formula	space group	lab value	functional	remark	result
anti-bixbyite trimagnesium dinitride	-	-	DFT-r2SCAN	-	highest hole effective mass in any crystal direction 4.39 m_e; splitting between the top two valence bands at the VBM 0.06 eV; minimum splitting between the top two valence bands near the VBM 0.00 eV; energy separation between the VBM and the opposite-spin valence band edge 0.00 eV
Ca6HgI12	R-3	-	DFT-r2SCAN	-	highest hole effective mass in any crystal direction 31.51 m_e; splitting between the top two valence bands at the VBM 0.34 eV; minimum splitting between the top two valence bands near the VBM 0.23 eV; energy separation between the VBM and the opposite-spin valence band edge 0.00 eV
Mg₂CdBe₂Te₅	Cc	-	r²SCAN+rVV10	-	highest hole effective mass in any crystal direction 1.48 m_e; splitting between the top two valence bands at the VBM 0.04 eV; minimum splitting between the top two valence bands near the VBM 0.01 eV; energy separation between the VBM and the opposite-spin valence band edge 0.00 eV
BaLaAlO₄	Pnma	-	a calculation of effective masses (r²SCAN on HSE06's structure, without spin-orbit coupling)	or more	highest hole effective mass in any crystal direction 50 m_e
Ge11Si5O32	Cmmm	-	DFT-r2SCAN	or more	highest hole effective mass in any crystal direction 50 m_e
Ca3Al4O9	Cmm2	-	a calculation of effective masses (r²SCAN on HSE06's structure, without spin-orbit coupling)	or more	highest hole effective mass in any crystal direction 50 m_e
NaCaAsO₄	Cmcm	-	r²SCAN+rVV10	or more	highest hole effective mass in any crystal direction 50 m_e
Be₂Si₃CN₄	P4̄m2	-	a calculation of effective masses (r²SCAN on HSE06's structure, without spin-orbit coupling)	or more	highest hole effective mass in any crystal direction 50 m_e
Ti₁₅Sn₄WO₄₀	P1	-	DFT-r2SCAN	or more	highest hole effective mass in any crystal direction 50 m_e
RbKNa₂Bi₂Si₂O₇(CO₃)₂	P1	-	r²SCAN+rVV10	or more	highest hole effective mass in any crystal direction 50 m_e
potassium metaniobate (KNbO₃)	Amm2	-	DFT-r2SCAN	-	highest hole effective mass in any crystal direction 2.59 m_e; splitting between the top two valence bands at the VBM 0.03 eV; minimum splitting between the top two valence bands near the VBM 0.02 eV; energy separation between the VBM and the opposite-spin valence band edge 0.00 eV
Ba₁₂Zn₁₁PdZr₂S₂₈	Fmm2	-	DFT-r2SCAN	-	highest hole effective mass in any crystal direction 37.82 m_e; splitting between the top two valence bands at the VBM 0.10 eV; minimum splitting between the top two valence bands near the VBM 0.07 eV; energy separation between the VBM and the opposite-spin valence band edge 0.00 eV
CsKAgNbS4	Fdd2	-	r²SCAN+rVV10	or more	highest hole effective mass in any crystal direction 50 m_e
Na₃TlF₆	P2₁/c	-	r²SCAN+rVV10	or more	highest hole effective mass in any crystal direction 50 m_e
SrAlSbO	P6₃mc	-	r²SCAN+rVV10	-	highest hole effective mass in any crystal direction 5.21 m_e; splitting between the top two valence bands at the VBM 0.00 eV; minimum splitting between the top two valence bands near the VBM 0.00 eV; energy separation between the VBM and the opposite-spin valence band edge 0.00 eV
Cs3HI2	Amm2	-	r²SCAN+rVV10	or more	highest hole effective mass in any crystal direction 50 m_e
CsPrBr4	P4/nbm	-	r²SCAN+rVV10	or more	highest hole effective mass in any crystal direction 50 m_e
titanium(IV) oxide (TiO₂)	Pbcn	TiO2 (anatase, I41/amd): hole mass 0.8 m_e (298 K)	DFT-r2SCAN	-	highest hole effective mass in any crystal direction 7.37 m_e; splitting between the top two valence bands at the VBM 0.10 eV; minimum splitting between the top two valence bands near the VBM 0.00 eV; energy separation between the VBM and the opposite-spin valence band edge 0.00 eV
MgBe₄Se₂S₃	Imm2	-	r²SCAN+rVV10	or more	highest hole effective mass in any crystal direction 50 m_e
Pb3O2(OH)2·H2O	P42/nmc	-	DFT-r2SCAN	or more	highest hole effective mass in any crystal direction 50 m_e
MgZn₂Be₃S₆	Pna2₁	-	DFT-r2SCAN	-	highest hole effective mass in any crystal direction 1.64 m_e; splitting between the top two valence bands at the VBM 0.02 eV
KTb₂I₇	C2/m	-	r²SCAN+rVV10	or more	highest hole effective mass in any crystal direction 50 m_e